{"formula": "NV2Zn", "sg": "R-3m, #166", "case": "keeping the Ti2ZnN lattice", "xc": "HSE06", "calculated band gap [eV]": 0.0}
{"formula": "CdS", "sg": "R3m, #160", "case": "under biaxial strain of +2.25% in the (0001) plane, other dimensions fixed", "measured": "unstrained CdS (phase not stated): band gap 2.42 eV (direct, bulk)", "xc": "r2SCAN", "calculated band gap [eV]": 1.5}
{"formula": "Mo6PtSn", "sg": "Pm-3, #200", "xc": "r2SCAN", "calculated band gap [eV]": 0.0}
{"formula": "Al4RuZr5", "sg": "P4/mmm, #123", "xc": "AM05", "calculated band gap [eV]": 0.0}
{"formula": "AsSb2Se", "sg": "C2/m, #12", "xc": "HSE06", "calculated band gap [eV]": 0.0}
{"formula": "M'-type LuO4Ta", "xc": "RS-DDH", "calculated band gap [eV]": 6.3}
{"formula": "Al4HfV2", "sg": "I4/mmm, #139", "case": "keeping the HfV2Ga4 lattice", "xc": "HSE06", "calculated band gap [eV]": 0.0}
{"formula": "Br2Cl4HfNa2", "sg": "I4/m, #87", "xc": "HSE06", "calculated band gap [eV]": 4.9}
{"formula": "AuEuGe", "sg": "P-6m2, #187", "xc": "HSE06", "calculated band gap [eV]": 0.0}
{"formula": "SSe2Si2Te", "sg": "Cm, #8", "xc": "r2SCAN+D3(BJ)", "calculated band gap [eV]": 1.8}
{"formula": "Ca2Cu2AsSb", "sg": "P-6m2", "case": "-1.2% biaxial strain in the (10-10) plane", "xc": "r2SCAN+SOC", "calculated band gap [eV]": 0.0}
{"formula": "InMg2SnSr", "sg": "I4mm, #107", "xc": "HSE06", "calculated band gap [eV]": 0.0}